Calculated properties

With DFT-LDA, we obtain for polar orthorhombic (Pca21) HfO$_2$ with Nd on 6.25% of the cation sites and compensating vacancies on 1.56% of the O sites (film orientation (001), 0% biaxial strain, Hf$_{30}$Nd$_2$O$_{63}$ simulation cell, one quasi-random structure) (remark: not checked against measurements) a mean static permittivity (at fixed strain) of 21.7, a static permittivity normal to the film (at fixed strain) of 22.3, a mean optical permittivity of 5.12, a static permittivity along the long axis a (at fixed strain) of 19.3, a static permittivity along b (at fixed strain) of 23.4 and a static permittivity along the polar axis c (at fixed strain) of 22.3.
Calculations on tetragonal (P42/nmc) Hf0.5Zr0.5O2 with Ga on 9.38% of the cation sites and P on 9.38% of the cation sites (stress-free, one quasi-random Hf13Zr13Ga3P3O64 cell) with DFT-LDA (remark: the same calculation in r2SCAN+rVV10 missed its lab check; the tetragonal cell is distorted, and is tetragonal only on average) yield a mean static permittivity (at fixed strain) of 24.8, a lowest principal static permittivity (at fixed strain) of 22.1, a middle principal static permittivity (at fixed strain) of 24.8 and a highest principal static permittivity (at fixed strain) of 27.5.
Calculations on lanthanum- and potassium-codoped perovskite BaZrO$_3$, 1 La and 1 K for Ba per 8 formula units (lowest-energy ordering found, stress-free, P$\bar{4}$m2 symmetry, pseudocubic a ≤ b ≤ c, single-domain clamped crystal at 0 K) with r2SCAN+rVV10 with PBEsol's Born charges and ε∞ (remark: this method missed its lab check) yield a mean static permittivity of 49.0, a static permittivity along a of 47.1, a static permittivity along b of 47.1 and a static permittivity along c of 52.7.
With DFT-LDA, we obtain for an anatase TiO$_2$ supercell of 16 formula units with 1 Ti replaced by Pb and 2 H added interstitially (most stable ordering identified (C2), optimized at zero stress, undistorted anatase axes labeled so that a ≤ b, single-domain state at 0 K and fixed strain) (remark: the same calculation in r2SCAN+rVV10 missed its lab check) a mean static permittivity of 35.3, a static permittivity along a of 39.6, a static permittivity along b of 39.6 and a static permittivity along c of 26.8.
Calculations on polar orthorhombic (Pca21) HfO2 with Sc on 3.12% of the cation sites and P on 3.12% of the cation sites (stress-free, one quasi-random Hf30ScPO64 cell) with r2SCAN+rVV10 yield a mean static permittivity (at fixed strain) of 21.3, a static permittivity along the long axis a (at fixed strain) of 18.7, a static permittivity along b (at fixed strain) of 22.4 and a static permittivity along the polar axis c (at fixed strain) of 22.8.
With GGA-PBEsol, we obtain for monoclinic Hf$_{0.5}$Zr$_{0.5}$O$_2$ (P21/c) missing 3.12% of its O atoms, with the resulting vacancies uncompensated (lattice-matched to the polar phase's (001) plane under -2% biaxial strain, own minimum-energy orientation, cation disorder from a single Hf$_{16}$Zr$_{16}$O$_{62}$ SQS) (remark: not checked against measurements) a mean static permittivity (at fixed strain) of 18.9, a static permittivity normal to the film (at fixed strain, with its long axis along the film's normal and its twofold axis in the film's plane) of 16.0, a mean optical permittivity of 5.68, a lowest principal static permittivity (at fixed strain) of 15.8, a middle principal static permittivity (at fixed strain) of 19.5 and a highest principal static permittivity (at fixed strain) of 21.3.
Calculations on anatase TiO2 with 1 Bi for Ti and 1 Ta for Ti in 16 formula units (lowest arrangement found, stress-free, space group P1, the ideal anatase cell's axes a ≤ b, single domain at 0 K and fixed strain) with DFT-LDA (remark: the same calculation in r2SCAN+rVV10 missed its lab check; the cell is polar, so this may be a frozen ferroelectric's response) yield a mean static permittivity of 49.0, a static permittivity along a of 40.9, a static permittivity along b of 80.8 and a static permittivity along c of 25.5.
Calculations on m-HfO$_2$ (space group P21/c) with substitutional Gd at 12.5% of cation sites and F at 6.25% of anion sites (fully relaxed Hf$_{28}$Gd$_4$O$_{60}$F$_4$ supercell, one special quasi-random structure) with DFT-LDA yield a mean static permittivity (at fixed strain) of 16.8, a lowest principal static permittivity (at fixed strain) of 14.2, a middle principal static permittivity (at fixed strain) of 17.6 and a highest principal static permittivity (at fixed strain) of 18.6.
With r2SCAN+rVV10 with PBEsol's Born charges and ε∞, we obtain for perovskite CaTiO$_3$ with 1 Bi_Ca and 1 Na_Ca substitutions in 8 formula units (most favorable arrangement found, cell and ions relaxed, space group Pm, pseudo-cubic axes with a ≤ b ≤ c, monodomain fixed-strain response at 0 K) (remark: this method missed its lab check; the perovskite cell's tilts and polarity may come from its cation order; the cell is polar, so this may be a frozen ferroelectric's response; r2SCAN+rVV10 overestimates undoped CaTiO3's permittivity) a mean static permittivity of 250, a static permittivity along a of 305, a static permittivity along b of 325 and a static permittivity along c of 120.
Calculations on tetragonal HfO$_2$:Sr,Ta (P42/nmc, 6.25% Sr and 12.5% Ta relative to all cations) (fully relaxed Hf$_{26}$Ta$_4$Sr$_2$O$_{64}$ supercell, one special quasi-random structure) with GGA-PBEsol (remark: the same calculation in r2SCAN+rVV10 missed its lab check; the tetragonal cell is distorted, and is tetragonal only on average) yield a mean static permittivity (at fixed strain) of 29.3, a lowest principal static permittivity (at fixed strain) of 26.2, a middle principal static permittivity (at fixed strain) of 28.8 and a highest principal static permittivity (at fixed strain) of 32.8.
Calculations on anatase TiO2 with 2 Mg for Ti and 4 Sb for Ti in 12 formula units (lowest arrangement found, stress-free, space group P-1, the ideal anatase cell's axes a ≤ b, single domain at 0 K and fixed strain) with r2SCAN+rVV10 with PBEsol's Born charges and ε∞ (remark: this method missed its lab check) yield a mean static permittivity of 21.5, a static permittivity along a of 17.9, a static permittivity along b of 31.0 and a static permittivity along c of 15.5.
With GGA-PBEsol, we obtain for tetragonal (P42/nmc) HfO$_2$:Al,H with Al at a cation-site fraction of 6.25% and H at an anion-site fraction of 3.12% (fully relaxed Hf$_{30}$Al$_2$O$_{62}$H$_2$ supercell, one special quasi-random structure) (remark: the same calculation in r2SCAN+rVV10 missed its lab check; the tetragonal cell is distorted, and is tetragonal only on average; the cell is held, and may deform if free; functionals disagree widely) a mean static permittivity (at fixed strain) of 59.1, a lowest principal static permittivity (at fixed strain) of 18.6, a middle principal static permittivity (at fixed strain) of 65.0 and a highest principal static permittivity (at fixed strain) of 93.5.
Calculations on P21/c Hf$_{0.5}$Zr$_{0.5}$O$_2$ with 6.25% of the cations replaced by La and 3.12% by W (fully relaxed Zr$_{15}$Hf$_{14}$La$_2$WO$_{64}$ supercell, one special quasi-random structure) with HSE yield a mean static permittivity (at fixed strain) of 20.6, a lowest principal static permittivity (at fixed strain) of 16.5, a middle principal static permittivity (at fixed strain) of 20.9 and a highest principal static permittivity (at fixed strain) of 24.3.
Calculations on m-Hf$_{0.5}$Zr$_{0.5}$O$_2$ (space group P21/c) with substitutional Y at 3.12% of cation sites and F at 1.56% of anion sites (fully relaxed Zr$_{16}$Hf$_{15}$YO$_{63}$F supercell, one special quasi-random structure) with r²SCAN yield a mean static permittivity (at fixed strain) of 18.7, a lowest principal static permittivity (at fixed strain) of 15.5, a middle principal static permittivity (at fixed strain) of 19.5 and a highest principal static permittivity (at fixed strain) of 21.1.
With HSE, we obtain for P21/c HfO$_2$ with 3.12% of the cations replaced by Mg and 6.25% by Ta (fully relaxed Hf$_{29}$Ta$_2$MgO$_{64}$ supercell, one special quasi-random structure) a mean static permittivity (at fixed strain) of 17.5, a lowest principal static permittivity (at fixed strain) of 14.7, a middle principal static permittivity (at fixed strain) of 18.1 and a highest principal static permittivity (at fixed strain) of 19.8.
Calculations on (Ba, Zr) co-substituted perovskite SrTiO$_3$ (6 Ba on Sr sites and 6 Zr on Ti sites per 8 formula units) (single SQS realization, stress-free, space group Cm, pseudocubic a ≤ b ≤ c, single-domain, 0 K, fixed-strain (clamped) response) with DFT-LDA (remark: the same calculation in r2SCAN+rVV10 missed its lab check; the cell is polar, so this may be a frozen ferroelectric's response; omits the quantum motion that keeps real SrTiO3 non-polar) yield a mean static permittivity of 59.2, a static permittivity along a of 67.5, a static permittivity along b of 67.5 and a static permittivity along c of 42.6.